Simulation summary

Calculations on C on O's site in HfNb3O6 (space group R-3) (site 18f at 0.02 0.2 0.67) with HSE06 hybrid DFT yield a (-/2-) defect level above the top of the valence band of 1.06 eV and a (-/2-) defect level below the bottom of the conduction band of 0.95 eV.
With r2SCAN meta-GGA, we obtain for substitutional C on the Al site adjacent to substitutional Zr on the Al site in alpha-aluminum(III) oxide (remark: C_Al–Zr_Al(0) has rearranged away from the named sites) a (2+/0) defect level above the top of the valence band of 3.34 eV.